DFT results

crystal  symmetry  system  functional  tensile surface stress τ averaged over in-plane directions [N/m]
TiCu<sub>2</sub>(001) surface  No. 63  outermost layer TiCu<sub>2</sub>, subsurface TiCu<sub>2</sub>  DFT (r2SCAN)  2.4
Y<sub>2</sub>Ru<sub>3</sub>Ir(10-10) surface  No. 194  outermost layer Y<sub>2</sub>Ru, subsurface 2 Ru  DFT (r2SCAN)  3.8
Sr<sub>3</sub>Au<sub>4</sub>Si<sub>4</sub>(100) surface  No. 71  outermost layer Sr<sub>3</sub>Au<sub>4</sub>Si<sub>4</sub>, subsurface Sr<sub>3</sub>Au<sub>4</sub>Si<sub>4</sub>  DFT (r2SCAN)  0.8
GdZnGa(10-10) surface  No. 194  outermost layer a half-occupied layer of Gd, subsurface ZnGa  DFT (r2SCAN)  0.7